Calculated properties

Calculations on a SrAg2GeS4(1 1 0) slab [Pmn21, #31] (10.6 Å film) with r²SCAN+rVV10 yield a surface energy γ of 0.40 J m-2.
Calculations on the (11-20) surface of FeCo4Ni2 [R3m] (4.9 Å film) with MEAM (force field) (remark: doubtful: the cell isn't fully relaxed) yield a surface energy γ of 2.09 J m-2.
Calculations on the (1 0 0) surface plane of strontium magnesium silicide SrMgSi [Pnma, #62] (15.5 Å film) with PBEsol yield a surface energy γ of 1.18 J m-2.
Calculations on an intermetallic VAgAl2(1 1 0) slab [P4/mmm, #123] (9.7 Å film) with HSE06 (remark: doubtful: it includes the strain energy of another functional's geometry) yield a surface energy γ of 1.56 J m-2.